Computed values

Compound  Symmetry  System  Method  Result
Au$_3$HfRhTi  P4mm  1 + 1 superlattice  PET-OMat-S (machine-learned potential)  bulk elastic modulus 159 GPa
Co$_3$Mo$_4$Nb$_2$Ru$_3$  Pmm2  2 + 2 superlattice  PBEsol  E$_{form}$ 0.1 eV atom⁻¹
CdS$_2$Zn  R3m  -  r2SCAN  mean atomic volume 22 Å^3/atom
GaNiSc  Imma  -  HSE06  calculated bandgap 0.0 eV